formula, symmetry, system, theory, remark, formation energy E_f [eV]
CGeSeZn, I2_12_12_1, "neutral interstitial Cu, 32-atom cell, from the pure elements", MACE-MPA-0 (machine-learned potential), -, 1.2
bixbyite indium oxide, -, "neutral In-site vacancy (site 1 of 2), 40-atom cell, In-rich", PET-OMat-S (machine-learned potential), -, 8.6
intermetallic Mo2CuAl5, P4/mmm, "neutral interstitial B, 32-atom cell, from the pure elements", PW91, doubtful: it includes the strain energy of another functional's geometry, 1.0
Li2Na2SeTe, R3m, "neutral Te-site vacancy, 24-atom cell, from the pure elements", PBE+D3(BJ), doubtful: it includes the strain energy of another functional's geometry, 3.3